| formula | symmetry | case | functional | remark | result |
|---|---|---|---|---|---|
| amorphous In-Ga-Zn oxide (In:Ga:Zn = 4:2:3) | - | O atom (bonded to 1 In and 2 Zn; 3.94 Å from the defect) at an O vacancy (charge 0; the missing O was bonded to 2 In and 2 Zn; nearest metals In at 1.7 Å, In at 2.2 Å, Zn at 2.2 Å, Zn at 2.6 Å and In at 3.4 Å) | r²SCAN | not checked against measurements; a learned potential made the glass; with the core hole its sign may differ | initial-state oxygen 1s core-electron binding energy minus its mean value in the film without defects -0.32 eV; defect-induced initial-state shift in the O 1s binding energy of the same atom 0.01 eV |
| BaSb3 | C2/m | r2SCAN structure, axes c < b < a | HSE06 + Boltzmann transport with a constant mean free path | the same calculation in r2SCAN missed its lab check; without dispersion, so weakly bound layers or chains may lie too far apart; its Fermi surface is small, so slight doping could change this greatly; the mean Hall coefficient's sign depends on the scattering that is assumed; so anisotropic that a polycrystal's value can lie far from the mean | orientationally averaged weak-field ordinary Hall coefficient at 295 K -32.3 ×10⁻¹⁰ m³/C |
| a-SiO$_{2}$ slab with 4.1 surface OH per nm² | - | reaction WF6 → WF5* + F* at a full inhibitor layer of (dimethylamino)trimethylsilane (bound by SiMe3(NMe2) + H* → SiC3H9* + C2H7N; 2.8 per nm²), cell footprint 1.45 nm², gas pressure set to 10 Pa | transition-state theory on HSE06-D3(BJ)//r2SCAN+rVV10 | not checked against measurements; from a constrained structure, not a true saddle; includes a rearrangement of the surface; one patch of a glass that a learned potential made; the product can fall back, so it assumes a further step that takes 1 s; the slab has a lower form; with estimated vibrations | log10(net TOF / s⁻¹) at 250 °C, without competing reactions -19.4; log10(net TOF / s⁻¹) at 400 °C, without competing reactions -18.3; log10(net TOF / s⁻¹) at 550 °C, without competing reactions -17.5 |
| missing oxygen atom in the amorphous InGaZnO$_{4}$ network | - | - | HSE | a learned potential made the glass; not checked against measurements; the RPA puts such levels lower in energy; some of its traps are shallow in r2SCAN, and may ionise in a larger cell | site-to-site standard deviation of the +2/0 thermodynamic transition level 0.32 eV; site-to-site variation (standard deviation) of the +2/0 level, after any energetically favorable hop at each charge 0.33 eV; σ of the (+2/0) transition level over sites, same site for both charge states 0.33 eV |
| Al$_{0.75}$Sc$_{0.25}$N (wurtzite), In content 4.17% of cation sites | - | single-domain, fully relaxed Al$_{34}$Sc$_{12}$In$_{2}$N$_{48}$ supercell, one special quasi-random structure | DFT-LDA | not checked against measurements | second-order elastic constant C11 319 GPa; second-order elastic constant C12 151 GPa; second-order elastic constant C13 134 GPa; second-order elastic constant C33 238 GPa; second-order elastic constant C44 98 GPa |
| CH$_{3}$C-covered Mo(111) | - | in-plane cell area 1.2 nm² | RPBE//rev-vdW-DF2 | at best metastable in rev-vdW-DF2 | average formation energy per adsorbed species at 10.0 per square nanometre, relative to CH$_{4}$ and H$_{2}$ in the gas phase 2.61 eV; average formation energy per adsorbed species at 10.8 per square nanometre, relative to CH$_{4}$ and H$_{2}$ in the gas phase 2.79 eV |
| tetragonal P4mm PbTiO$_{3}$(001) ferroelectric capacitor with Pt(001) electrodes under short-circuit boundary conditions | - | 17 cation planes thick, ending in TiO2, fcc Pt strained to fit the film, abrupt single-domain model, with Nb in place of all the outermost cations at its top interface, polarized toward the top interface, planes counted from the interface that the polarization points away from | r2SCAN+rVV10 | not checked against measurements | DOS(E$_{F}$) of cation plane 7 1.7e-06 per eV per cation; DOS(E$_{F}$) of cation plane 8 9.9e-07 per eV per cation; DOS(E$_{F}$) of cation plane 9 3.3e-07 per eV per cation; DOS(E$_{F}$) of cation plane 10 1.5e-06 per eV per cation; DOS(E$_{F}$) of cation plane 11 7.8e-06 per eV per cation; DOS(E$_{F}$) of cation plane 12 1.6e-05 per eV per cation |
| Au self-diffusion along the Σ11 (113)[1-10] symmetric tilt grain boundary in fcc Au | - | - | GGA-PBEsol | the same calculation in r2SCAN missed its lab check | E$_{vf}$ of Au 0.60 eV; E^f$_{SIA}$ (Au) 2.19 eV |
| gas-phase dissociative electron attachment e⁻ + PdMe2 → PdMe + CH3⁻ | - | - | PBE0-D3(BJ)//ωB97X-D3(BJ) | not checked against measurements | thermochemical threshold E$_{th}$(0 K) 2.16 eV |
| an O vacancy holding one H in amorphous In-Ga-Zn oxide (In:Ga:Zn = 1:2:1) | - | mean over sites, Fermi level at the conduction band minimum, against ½O2 and ½H2 | HISS | a learned potential made the glass; not checked against measurements; some of its traps are shallow in r2SCAN, and may ionise in a larger cell | defect formation energy, q = -1 4.38 eV |
| bilayer of α-In2Se3-type Ga2Se3 (fourfold side down) on α-In2Se3-type Ga2Se3 (fourfold side up) midway between AcBbA BcCaB and AcBbA CaAbC stacking | - | stacking sequence read from the bottom up, capital letters denote anions | optB86b-vdW | not checked against measurements; sensitive to the choice of valence shells | relative stacking energy ΔE (reference: AcBbA BcCaB) 15.90 meV per unit cell; vertical separation between the closest atomic planes of neighboring layers 3.331 angstrom |
| polar orthorhombic Hf$_{0.5}$Zr$_{0.5}$O$_{2}$ (space group Pca2₁) | - | coherently strained (101) film, +2% biaxial, disorder represented by one Hf$_{16}$Zr$_{16}$O$_{64}$ quasirandom cell, single ferroelectric domain, 1-axis long, 3-axis parallel to the fluorite-referenced polarization | DFT-LDA | not checked against measurements | second-order elastic constant C11 366 GPa; second-order elastic constant C22 407 GPa; second-order elastic constant C33 383 GPa; second-order elastic constant C23 128 GPa; second-order elastic constant C13 111 GPa; second-order elastic constant C12 133 GPa |
| ZrO$_{2}$ (polar orthorhombic Pca2₁) doped with Gd on 6.25% of the cation sublattice and charge-balanced by vacancies on 1.56% of O sites | - | lattice-matched to the polar phase's (001) plane under -2% biaxial strain, own minimum-energy orientation, cation disorder from a single Zr$_{30}$Gd$_{2}$O$_{63}$ SQS | r2SCAN+rVV10 | - | ECN of Gd 6.9; mean bond length of gadolinium atoms 2.320 angstrom; ECN of Zr 6.6; mean bond length of zirconium atoms 2.139 angstrom; ECN of O 3.4; mean bond length of oxygen atoms 2.144 angstrom |
| formation of the NbO(NH$_{2}$)$_{2}$⁺/NH$_{2}$⁻ ion pair in electron collisions with free NbO(NH$_{2}$)$_{3}$ molecules | - | - | CCSD(T)//ωB97X-D3(BJ) | not checked against measurements; some of this molecule's thresholds have a large triples correction; a structure keeps a stray imaginary mode | thermochemical threshold E$_{th}$(0 K) 10.31 eV |
| amorphous Ta2O5 with 4.7 OH per nm² | - | reaction [C2H3O2]H* + Hf(NMe2)4 → [C2H3O2]Hf(NMe2)3* + HNMe2 (Hf(NMe2)4 = tetrakis(dimethylamido)hafnium) at a full inhibitor layer of acetic acid (bound by AcOH + OH* → C2H3O2* + H2O; 3.9 per nm²), 1.27 nm² cell, gas at 10 Pa | transition-state theory on optB88-vdW//r2SCAN+rVV10 | not checked against measurements; an upper limit; one patch of a glass that a learned potential made; the slab has a lower form; with estimated vibrations | log10 of the reaction probability per impingement at T = 250 °C 0.0 |
| breaking of the Ge-O bond in a cluster model of GeO$_{2}$, Ge(OH)$_{3}$-OGe(OH)$_{3}$, on reaction with H$_{2}$PO$_{4}$⁻ in the aqueous phase | - | 3 extra explicit H2O, [etchant] = 1 M, associative alternative to the lowest pathway found | ωB97M-V/C-PCM//B3LYP-D4 | this method missed its lab check | maximum Gibbs energy rise from the reactants or any minimum to a later transition state at 25 °C 43.3 kJ mol⁻¹ |
| amorphous In-Ga-O with In:Ga = 1:1 | - | Ga atom (with a share of the trapped electrons; neighbours O at 1.92, 1.99, 2.06 and 2.16 Å; nearest metal Ga at 2.56 Å; 1.7 Å from the defect) at an O vacancy (charge 0; the missing O was bonded to 1 In and 2 Ga; nearest metals Ga at 1.7 Å, Ga at 1.7 Å, In at 2.5 Å, In at 2.9 Å and Ga at 3.2 Å) | HSE06 ΔSCF on r2SCAN geometries | not checked against measurements; a learned potential made the glass | Ga 2p core-level shift (CLS) from the mean Ga binding energy in the pristine film -0.42 eV |
| an isolated pair of neutral H and Cs atoms | - | lowest electronic state found, relative to the separate atoms | scalar-relativistic r2SCAN | not checked against measurements | two-body interaction energy at 2 Å separation -1.347 eV |
| adsorbate-free Pt(111) | - | one impact of a neutral 14.3 eV Xe atom, approach at 45° from perpendicular, extrapolated incoming path passing two first-layer Pt atoms at 1.09 and 1.00 Å, target temperature 0 K | r2SCAN molecular dynamics | not checked against measurements; one trajectory, not a mean | Xe kinetic energy after reflection 7.25 eV; retained energy fraction of reflected Xe 50.7 %; exit angle of the scattered Xe from the surface normal 59 deg; angle through which the reflected Xe projectile is deflected from its original direction 78 deg |
| gaseous MoO(NMe2)2⁻ | - | doublet, anion of: bis(dimethylamido)oxomolybdenum | B2GP-PLYP-D3(BJ)//ωB97X-D3(BJ) | - | quartet–doublet electronic energy gap (E$_{Q}$ − E$_{D}$) 0.36 eV |
| gas-phase CO⁺ formation via e⁻ + Ru(CO)$_{3}$(PF$_{3}$) → Ru(CO)$_{2}$(PF$_{3}$) + CO⁺ + 2e⁻ | - | - | PBE0-D3(BJ)//ωB97X-D3(BJ) | not checked against measurements | thermochemical threshold E$_{th}$(0 K) 15.87 eV |
| bixbyite diindium trioxide | Ia$\bar{3}$, No. 206 | gallium-hydrogen pair (Ga$_{In}$–H$_{i}$), C1-symmetric defect with net charge +1 | r²SCAN | - | hydrogen–oxygen bond distance in the defect center 0.983 angstrom; H···A distance (A = nearest acceptor faced by the defect H, here O) 1.777 angstrom; total spin moment m$_{spin}$ 0 Bohr magnetons |
| Σ21 (4-21)[11-2] symmetric tilt grain boundary in rock-salt TiC | - | - | GGA-PBEsol | not checked against measurements | W$_{sep}$ 3.66 J/m2 |
| W(110) (clean surface) | - | reaction Mo(cht)(CO)3 → Mo(cht)(CO)2* + CO* (Mo(cht)(CO)3 = tricarbonyl(cycloheptatriene)molybdenum) at a full inhibitor layer of 3-hexyne (bound by hexyne → C6H9* + ½ H2; 3.4 per nm²), less one molecule per cell,, A = 1.48 nm² per cell | optB88-vdW//r2SCAN+rVV10 | not checked against measurements; from a constrained structure, not a true saddle; the top may be a constrained point on the way into the layer | apparent activation energy relative to the separated reactants -0.20 eV; TS energy on the inhibited surface relative to that on the uninhibited surface, each at its best site 4.62 eV |